Simulation summary

## Nb4AsP3 (#5), (001) biaxial strain, ε = -1%
PET-OMat-S (machine-learned potential) results
volume: 16.3 Å³/atom

## Zr3InN4 (#221)
DFT (PBE) results
density of states within about 0.2 eV of the Fermi level: 0.300 states/eV per atom